DFT results

Crystal & System & Method & Remark & Bader charge of C (with the core hole, counting its charge) [e] & Adsorbate's gain of Bader electrons with the core hole (which overstates the charge transfer) \\
\hline
SiO₂(101) (α-cristobalite, single SiOH: 4.9 nm⁻²) & C atom (in C4H11N2Sb; bonded to 3 H and N; C-N 1.45 Å) of the adsorbed product of the step O-Sb(NMe2)2* + H → O-Sb(NMe2)(NMeCH2)* + H2 (earlier: Sb(NMe2)3 binds at O-H and loses NMe2 as HNMe2), coverage = 0.61/nm2 & r2SCAN on r2SCAN+rVV10 geometries & the product may have lower forms; less sure, as electrons probably drifted into a level that the hole pulls down & -0.73 & 0.10 \\